Compound	Symmetry	Method	Distance to the next valence band of its spin [eV]
trigonal VMg2Br6	P-31m	r2SCAN+U+rVV10	0.00